| Formula | System | Functional | Remark | E_TS − E_min for diffusion (TS: highest point of the easiest path through the glass, min: lowest-energy site) [eV] |
|---|---|---|---|---|
| amorphous Nb2O5 | one H2O molecule, at one cell's bottleneck, centred 1.68 Å from the nearest atom of the undisturbed glass, closest contact H to O 1.69 Å | r2SCAN+rVV10 | not checked against measurements; a learned potential made the glass; bonds of the glass change; for the intact gas, which may also react with the glass; what the saddle joins is unconfirmed; the barrier is only a lower bound for its path; one of the path's saddles is unconfirmed, so the barrier may be too low; a lower path may be missing; counted from a lower form of the glass | 1.78 |